Calculated properties

When KTmTe2 (R-3m) is calculated with DFT-HSE06 (remark: 4f levels left out), the calculated min. direct gap is 3.12 eV, the calculated E_gap with SO coupling is 1.67 eV and the calculated smallest direct gap including spin–orbit coupling (SOC) is 2.71 eV.
We ran r2SCAN shifted to the HSE06 gap on KAuH2 (Pnma) and found that its threshold energy for direct absorption of 1 per micrometer is 3.43 eV, its calculated energy difference ΔE (absorption onset minus band gap) is 0.39 eV, its threshold energy for direct absorption of 10 per micrometer is 3.54 eV, its direct contribution to the absorption coefficient at 589 nm is 0.00 per μm and its limiting efficiency of a 0.5-micrometre-thick solar cell based on the direct absorption spectrum is 1.4 %.
When Sc4In3Ge (Pmm2) is calculated with DFT-r2SCAN, the minimum In–Ge interatomic distance is 2.76 Å, the minimum Sc–Ge interatomic distance is 2.80 Å, the nearest-neighbour spacing d(In–In) is 2.84 Å and the minimum Sc–In interatomic distance is 2.92 Å.
When InTaS2 (P63/mmc) is calculated with r2SCAN+rVV10, the Vzz at the In nucleus is 11.3 ×10²¹ V/m², the asymmetry parameter η of the In EFG tensor is 0.00, the In quadrupolar coupling magnitude is 210 MHz, the highest In NQR frequency is 35.1 MHz, the Vzz at the Ta nucleus is -8.45 ×10²¹ V/m² and the asymmetry parameter η of the Ta EFG tensor is 0.00.
We ran r2SCAN+rVV10 shifted to the HSE06 gap on AcSiS3 (P21/c) and found that its threshold energy for direct absorption of 1 per micrometer is 3.89 eV, its calculated energy difference ΔE (absorption onset minus band gap) is 0.24 eV, its threshold energy for direct absorption of 10 per micrometer is 4.52 eV, its direct contribution to the absorption coefficient at 589 nm is 0.00 per μm and its limiting efficiency of a 0.5-micrometre-thick solar cell based on the direct absorption spectrum is 0.1 %.
When Ca3Ga2Sn2 (Immm) is calculated with DFT-r2SCAN, the V/N is 27.3 Å3/atom.
We ran r2SCAN+rVV10 on SrMnGe2S6 (C2/c) and found that its Vzz at the Sr nucleus is 2.47 ×10²¹ V/m², its asymmetry parameter η of the Sr EFG tensor is 0.52, its Sr quadrupolar coupling magnitude is 18.2 MHz, its highest Sr NQR frequency is 2.97 MHz, its Vzz at the Mn nucleus is -8.19 ×10²¹ V/m² and its asymmetry parameter η of the Mn EFG tensor is 0.02.
We ran DFT-r2SCAN on La2Ni9Al (Cmmm) and found that its magnetisation μ0M is 0.11 T and its electron spin polarisation at εF is -41 %.
When Fr3Ag3Bi2 (R-3m) is calculated with r2SCAN+rVV10, the splitting of the top two valence bands is 0.12 eV.
We ran DFT-r2SCAN on Ti3IrN (Cmcm) and found that its ħω_p (intraband, unscreened) is 2.71 eV, its minimum principal-axis bare plasma energy ħω_p,min is 2.06 eV, its lowest plasmon energy is 14.77 eV, its solar absorptivity of the opaque material is 44 %, its daylight transmittance of a 10 nm film is 22 % and its hyperbolic window width is 0.00 eV.
We ran r2SCAN+rVV10 on CuSe2Br6 (P-1) and found that its density-of-states mass of conduction electrons is 3.5 mₑ, its 300 K effective density of conduction-band states NC is 1.6e+20 per cm³, its energy of the next same-spin conduction band above the lowest conduction band is 0.92 eV, its mh* is 2.5 mₑ, its hole DOS effective mass is 4.7 mₑ and its effective density of states in the valence band at 300 K is 2.6e+20 per cm³.
When ZrGa (Cmcm) is calculated with DFT-r2SCAN, the mean Bader atomic volume of zirconium is 16.5 Å^3 and the mean Bader atomic volume of gallium is 22.0 Å^3.
When Pb2Cu(OH)4Cl2 (P4mm) is calculated with r2SCAN+U+rVV10, the calculated min. direct gap is 2.47 eV and the calculated E_gap with SO coupling is 2.41 eV.
We ran DFT-r2SCAN on ZrNiRuAl (F-43m) and found that its minimum Ru–Al interatomic distance is 2.68 Å and its minimum Zr–Ni interatomic distance is 2.68 Å.
When La2Ir4InSn3 (P-4m2) is calculated with DFT-r2SCAN, the mean Bader atomic volume of lanthanum is 22.0 Å^3, the mean Bader atomic volume of iridium is 25.1 Å^3, the mean Bader atomic volume of indium is 18.0 Å^3 and the mean Bader atomic volume of tin is 18.9 Å^3.
We ran DFT-r2SCAN on ScCu2Zn9 (P6/mmm) and found that its V/N is 14.4 Å3/atom.
We ran DFT-r2SCAN on Y3Ir2PdSn3 (P-62m) and found that its number of 4d electrons per yttrium atom in filled states is 2.1, its yttrium 4d band centre (filled states only, Fermi level at zero) is -2.63 eV, its number of 5d electrons per iridium atom in filled states is 8.2, its iridium 5d band centre (filled states only, Fermi level at zero) is -2.41 eV, its number of 4d electrons per palladium atom in filled states is 9.3 and its palladium 4d band centre (filled states only, Fermi level at zero) is -3.81 eV.
When PdNpI6 (C2/m) is calculated with r2SCAN+rVV10, the density-of-states mass of conduction electrons is 4.6 mₑ, the 300 K effective density of conduction-band states NC is 2.5e+20 per cm³, the energy of the next same-spin conduction band above the lowest conduction band is 0.06 eV, the mh* is 2.1 mₑ, the hole DOS effective mass is 9.6 mₑ and the effective density of states in the valence band at 300 K is 7.5e+20 per cm³.
We ran DFT-r2SCAN on VCrNi6 (Pmm2) and found that its DOS(EF) is 0.87 per eV per atom.
We ran DFT-r2SCAN on Nb2IrAu (P4/mmm) and found that its DOS(EF) is 0.67 per eV per atom.
When La2Ir3GaGe4 (P-4m2) is calculated with DFT-r2SCAN, the average Bader charge of La is 1.60 e, the average Bader charge of Ir is -1.23 e, the average Bader charge of Ga is 0.15 e and the average Bader charge of Ge is 0.08 e.
We ran DFT-r2SCAN on C9H10ClFO2S (P-1) and found that its r2SCAN band gap without spin-orbit coupling is 3.97 eV.
When LaTa3O9 (P21/m) is calculated with DFT-HSE06, the calculated min. direct gap is 4.80 eV, the calculated E_gap with SO coupling is 4.65 eV and the calculated smallest direct gap including spin–orbit coupling (SOC) is 4.77 eV. In the lab, LaTa3O9 (perovskite) shows a band gap of 3.87 eV.
We ran r2SCAN+U on NaFe2Mo3O12 (P-1) and found that its mean Bader atomic volume of sodium is 8.9 Å^3, its mean Bader atomic volume of iron is 8.4 Å^3, its mean Bader atomic volume of molybdenum is 11.1 Å^3 and its mean Bader atomic volume of oxygen is 16.8 Å^3.